First-principles data

(111)-oriented polar orthorhombic HfO2 (space group Pca2_1) between short-circuited (0001)-oriented ruthenium electrodes, 6 cation planes thick, hcp Ru strained to fit the film, abrupt single-domain model, polarization counted from cubic fluorite, with 1/2 H added for each outermost cation at its top interface, polarized toward the top interface, at the interface that the polarization points toward
functional: r2SCAN+rVV10
remark: not checked against measurements
areal density of contacts from the film's H to the electrode's Ru: 4.5 per nm²
shortest length of contacts from the film's H to the electrode's Ru: 1.66 Å
mean length of contacts from the film's H to the electrode's Ru: 1.67 Å
areal density of contacts from the film's O to the electrode's Ru: 6.7 per nm²
shortest length of contacts from the film's O to the electrode's Ru: 2.07 Å
mean length of contacts from the film's O to the electrode's Ru: 2.14 Å